DFT results

According to HSE06, a Si dangling bond (backed by three C) with P in place of the Si near the interface of SiO2 on the polar faces of 4H-SiC (model 3) (0.7 Å into the 4H-SiC from interface 1, the Si face, (0001), of 4H-SiC against SiO2) (remark: one site in one model; this method missed its lab check) has a transition level above valence band of 4H-SiC (+1/0) of 0.70 eV.